| Formula | Symmetry | Functional | 4d-projected electron count per Y site in the occupied bands | Barycentre of the filled part of the Y 4d band referenced to the Fermi energy [eV] | 5d-projected electron count per Au site in the occupied bands | Barycentre of the filled part of the Au 5d band referenced to the Fermi energy [eV] | 4s-projected electron count per Ga site in the occupied bands | Barycentre of the filled part of the Ga 4s band referenced to the Fermi energy [eV] |
|---|---|---|---|---|---|---|---|---|
| Y5Au4Ga | P4/mmm | r2SCAN meta-GGA | 2.1 | -2.57 | 9.6 | -5.06 | 1.2 | -6.40 |